First-principles data

compound, space group, case, functional, remark, result
CdSn2As2, R-3m, (01-15) face, RPBE, relaxed again to a volume 9% larger than its try's, RPBE E_ad(CO) -0.01 eV; RPBE E_ad(COOH) 0.08 eV; DFT-RPBE adsorption energy of CO relative to that of COOH -0.09 eV
Ba3WO6, Fm-3m, -, r2SCAN meta-GGA, -, average volume per atom 17.4 Å^3/atom
TmP5, P21/m, -, r2SCAN+rVV10, -, "lightest principal electron mass 0.35 m_e; effective electron mass m_n* in the direction of largest mass 0.86 m_e; energy of the next band above the CBM at the same k-point, relative to the CBM 0.98 eV; smallest vertical gap to the next band up among states near the conduction band edge 0.73 eV; magnitude of the exchange splitting of the conduction band edge 0.00 eV; lowest hole effective mass in any crystal direction 0.55 m_e"
Bi4O4S3, Amm2, -, HSE06 hybrid DFT, -, "calculated smallest direct band-gap energy E_g,dir 2.38 eV"
Cu2HgSiTe3Se, Cm, (010) surface, the study of adsorption in HSE06 (starting from r2SCAN+rVV10's structures), -, E_ads(O) from HSE06 0.64 eV; E_ads(S) from HSE06 0.06 eV; difference in adsorption energies (O minus S) at the HSE06 level 0.58 eV
Cu2GeTeS2, Cc, -, HSE06 hybrid DFT, -, average volume per atom 21.2 Å^3/atom
GdYCu4, Imm2, -, r2SCAN meta-GGA, -, average volume per atom 17.8 Å^3/atom
V2WRe, Fm-3m, (110) face, r2SCAN meta-GGA, -, electron work function 4.79 eV